Simulation summary

r2SCAN+rVV10 gives P42/nmc HfO2(100) on Pnma NaMgF3(010) a work of separation (WoS) of 1.37 J/m², a minimum interfacial distance of 2.06 angstrom and an interface dipole potential step ΔV of 0.07 eV.
HSE06+SOC predicts that Cd0.75Mg0.25Se/Zn0.375Mg0.625Se0.375Te0.625 on ZnTe(110) has an Ec(Zn0.375Mg0.625Se0.375Te0.625) - Ec(Cd0.75Mg0.25Se) of 0.953 eV, an Ev(Cd0.75Mg0.25Se) - Ev(Zn0.375Mg0.625Se0.375Te0.625) of -0.411 eV, a calculated band gap of Cd0.75Mg0.25Se of 1.836 eV and a calculated band gap of Zn0.375Mg0.625Se0.375Te0.625 of 2.378 eV.
r2SCAN+rVV10 with HSE06 band edges predicts that a ZrC(100)/GaSb(110) Schottky contact (remark: this method failed a lab check: a barrier's change between two metals on one substrate) has a Schottky barrier to the conduction band of 0.49 eV and a Schottky barrier to the valence band of 0.13 eV.
r2SCAN gives GaP(100) with a NbSi2 overlayer an areal energy density of the interface of 1.42 J/m².
r2SCAN predicts that SiO2/Si(001) graded interface with Ga substituted for Si (0.42×10¹⁴/cm²) (remark: an idealized interface; this method failed its lab check) has an impurity energy at the interface relative to the Si interior of -0.09 eV.
r2SCAN gives HfO2 with a Fe3Ga overlayer (remark: a learned potential made the glass) a work function of the separated electrode of 4.398 eV and a rigid work of separation of 1.138 J/m².
r2SCAN+rVV10 with HSE06 band edges predicts that ScTaO4(11-1)/AgCu2PS4(010) has an Ev(ScTaO4) - Ev(AgCu2PS4) of -2.66 eV and an Ec(ScTaO4) - Ec(AgCu2PS4) of 0.64 eV.
r2SCAN+rVV10 with HSE06 band edges predicts that a TaC(100)/BeO2H2(001) Schottky contact (remark: this method failed a lab check: a barrier's change between two metals on one substrate) has a Schottky barrier to the conduction band of 1.57 eV and a Schottky barrier to the valence band of 6.03 eV.